DFT results

| formula | symmetry | method | L* | CIE a* | CIELAB b* | CIE 1976 a,b chroma |
|---|---|---|---|---|---|---|
| La2Ni4PtSb3 | P-4m2, #115 | r2SCAN | 73 | 0.00 | 7 | 7 |
| Cs3CaIn2Br9 | P-3m1, #164 | r²SCAN+rVV10 | 31 | 5 | -8 | 10 |
| CaAg2Al5 | Immm, #71 | r2SCAN | 84 | -2 | -4 | 4 |
| BiSc4TeSe2 | P2/m, #10 | r2SCAN | 65 | 2 | -2 | 3 |
| V2CrNi | P4/mmm, #123 | r2SCAN | 78 | 2 | -5 | 6 |
| CaCrIn5 | P4/mmm | r2SCAN | 86 | 1 | 0.00 | 1 |
| PdCu4Ga4 | I4/mmm, #139 | r2SCAN | 86 | 2 | 5 | 5 |
| W3Al | Pm-3n, #223 | r2SCAN | 80 | -3 | 0.00 | 3 |
| Sc2Au2Al | P4/mbm, #127 | r2SCAN | 79 | 2 | 0.00 | 2 |
| Nb6PtAu | Pm-3, #200 | r2SCAN | 84 | -1 | -1 | 2 |
| Sr4Bi3 | I-43d, #220 | r²SCAN+rVV10 | 65 | -8 | -6 | 10 |
| PdRhTe4 | P2/m | r²SCAN+rVV10 | 84 | -1 | 1 | 2 |